| Compound | Symmetry | Case | Theory | Remark | Result |
|---|---|---|---|---|---|
| cubic La₃RuSb | No. 221 | - | HSE06 hybrid DFT | - | volume 31.8 Å³ per atom |
| monoclinic Hg₃MgS₂SeTe | No. 8 | - | HISS | - | volume 27.8 Å³ per atom |
| rhombohedral In₃Mg₂Rh | No. 166 | - | PET-MAD-S 1.6 (machine-learned potential) | - | elastic constant C44 42.87 GPa; highest zone-centre vibration of the computed cell 261.1 cm⁻¹; Poisson's ratio (Hill average) 0.341; longitudinal speed of sound in a polycrystal 4.235 km/s; transverse speed of sound in a polycrystal 2.082 km/s; elastic Debye temperature 253.0 K |
| 1T-Te₂Zr | No. 164 | +4.5% uniaxial strain along [1-100] | r²SCAN+D3(BJ) | - | computed band gap 0.00 eV |
| orthorhombic Au₃Ba₂Si | No. 25 | - | BEEF-vdW | - | density of states within about 0.2 eV of the Fermi level 0.566 states/eV per atom |
| tetragonal HgSc₈ZnZr₂ | No. 139 | +2% uniaxial strain along [110] | r2SCAN meta-GGA | without LO-TO splitting | highest zone-center phonon 220 cm⁻¹ |
| rhombohedral BaCa₂O₆Se | No. 148 | +1% biaxial strain in the (0001) plane | r2SCAN meta-GGA | - | static dielectric constant 13.7 |
| orthorhombic Co₄TaW | No. 65 | on the lattice of TaWMo4 | vdW-DF2 | - | magnetic moment 0.45 μB per atom |
| trigonal Cd₂SSe₂Zn | No. 156 | - | LAK | doubtful: it includes the strain energy of another functional's geometry | formation energy -0.88 eV per atom |
| rhombohedral CdMg₆O₇ | No. 166 | - | r2SCAN meta-GGA | doubtful: two programs disagree under PBEsol | hole mass (harmonic mean over directions) 1.181 m_e |
| Hf3TiP4 | P3m1 | at 7.5 GPa | r²SCAN-L | - | volume 16.6 Å³ per atom |
| rhombohedral GdNiO₃ | No. 167 | - | PBEsol+U | - | density of states within about 0.2 eV of the Fermi level 0.121 states/eV per atom; spin polarisation near the Fermi level 100 %; largest spin moment on one atom 6.851 μB |
| tetragonal Ca₂SiSr | No. 123 | - | PET-OMat-S (machine-learned potential) | - | volume 34.6 Å³ per atom |
| C11b PdTi₂ | - | - | RPA@r²SCAN | - | formation energy -0.46 eV per atom |
| orthorhombic BrCl₅Sr₃ | No. 38 | on the lattice of Ba3BrCl5 | r2SCAN meta-GGA | without LO-TO splitting | highest zone-center phonon 192 cm⁻¹ |
| Fe2Co | I4/mmm | at 8 GPa | r²SCAN+rVV10 | - | volume 11.0 Å³ per atom |